{"compound": "Gd-substituted wurtzite GaN (33.3% cation-site substitution)", "system": "(0001) film at -3% biaxial strain, one quasi-random Ga32Gd16N48 cell", "method": "LDA", "remark": "not checked against measurements", "static permittivity perpendicular to c (at fixed strain)": 12.60, "static permittivity along c (at fixed strain)": 13.95}
{"compound": "Si-for-Al substitution at the (21-30) 180° domain wall of wurtzite-structure AlN", "system": "an IDB* with a kink every 2½ cells, whose step moves those kinks, at +2% biaxial strain across the polar axis, charge +1, one defect per 82 Å² of wall", "method": "HSE06 on r2SCAN+rVV10 geometries", "remark": "not checked against measurements; uncorrected for its images' field, which can attract the wall", "barrier for the wall to step through the defect (easier direction) [eV]": 1.423, "barrier for the wall to step through the defect (harder direction) [eV]": 1.423, "highest overall climb for the wall to pass the defect (easier direction) [eV]": 1.447, "highest overall climb for the wall to pass the defect (harder direction) [eV]": 1.507}
{"compound": "the gas-phase dissociative ionization e⁻ + InH2(NiPr2) → InH(NiPr2)⁺ + H + 2 e⁻", "method": "PBE0-D3(BJ)//ωB97X-D3(BJ)", "remark": "not checked against measurements", "thermochemical threshold energy at 0 K [eV]": 8.71}
{"compound": "vacuum-separated HfO2 (111) slab containing 5 cation planes and constructed from the non-centrosymmetric orthorhombic structure (space group Pca2_1)", "system": "polar axis c, at -3% biaxial strain, with 1 × (OH⁻ added on the positive face and H⁺ added on the negative face) per 42 Å² cell", "method": "r2SCAN+rVV10", "remark": "not checked against measurements", "mean cation Bader charge in cation layer 1 (counted from the polarization's positive face) [e]": 2.63, "mean cation Bader charge in cation layer 2 (counted from the polarization's positive face) [e]": 2.65, "mean cation Bader charge in cation layer 3 (counted from the polarization's positive face) [e]": 2.65, "mean cation Bader charge in cation layer 4 (counted from the polarization's positive face) [e]": 2.65, "mean cation Bader charge in cation layer 5 (counted from the polarization's positive face) [e]": 2.63}
{"compound": "zinc-blende gallium(III) arsenide", "space_group": "#216", "system": "interstitial molybdenum (Mo_{i})", "method": "r2SCAN with HSE06 band edges", "remark": "a lower state may be missing", "zero phonon line (hole capture at charge 0) [eV]": 0.76, "relaxation energy (hole capture at charge 0) [eV]": 0.17, "mean phonon energy (hole capture at charge 0) [meV]": 21, "lower bound on the Huang Rhys factor (hole capture at charge 0)": 8.2, "classical barrier to nonradiative capture (hole capture at charge 0) [eV]": 0.51, "emission width at 300 K (hole capture at charge 0) [eV]": 0.23}
{"compound": "*OSiO → *SiO + *O over Ir(111)", "method": "RPBE//rev-vdW-DF2", "activation barrier from the adsorbed reactant [eV]": 0.85}
{"compound": "Si0.5Ge0.5(100)-(2×1) slab with every dimer atom bonded to a single H", "system": "etch step (*Ge)2(*SiH)GeH + H2O(g) → (*Ge)2GeH(OH) + *SiH2 (H2O breaking the Ge-Si dimer bond), 1.22 nm² cell", "method": "rev-vdW-DF2//r2SCAN+rVV10", "remark": "not checked against measurements; one random arrangement of the alloy", "adsorption energy before reaction (negative if bound) [eV]": -0.21, "reaction energy (from the separated reactants to the product) [eV]": -0.06}
{"compound": "gas-phase reaction GaCl(NH2)2⁻ → Ga(NH2)2⁻ + Cl", "method": "ωB97M-V//ωB97X-D3(BJ)", "remark": "not checked against measurements", "dissociation energy at 0 K [eV]": 3.51}